Simulation summary

1. BAs (space group F-43m) doped with S to 1.1×10²¹ cm⁻³ (3.12% substitution of As), periodic array of neutral dopants, at the undoped r2SCAN lattice, site symmetry -43m: r2SCAN (remark: not checked against measurements) average S nearest-neighbor distance 2.036 Å, deviation of the sulfur position from the ideal site 0.00 Å, average nearest-neighbor distance of the replaced atom in the undoped crystal 2.072 Å
2. c-BN:S (F-43m) with S_N on 6.25% of N sites, 5.3×10²¹ cm⁻³, periodic array of neutral dopants, at the undoped r2SCAN lattice, site symmetry -43m: r2SCAN (remark: not checked against measurements) average S nearest-neighbor distance 1.779 Å, deviation of the sulfur position from the ideal site 0.00 Å, average nearest-neighbor distance of the replaced atom in the undoped crystal 1.563 Å